DFT results

barium zirconium titanium selenide Ba<sub>3</sub>ZrTi<sub>2</sub>Se<sub>9</sub> in No. 99 by SevenNet-0 (machine-learned potential) -> volume 28.0 Å³ per atom
calcium zirconium titanium oxide Ca<sub>2</sub>ZrTiO<sub>6</sub> in No. 123 by PBEsol+U (remark: doubtful) -> m<sub>e</sub>* 0.71 m0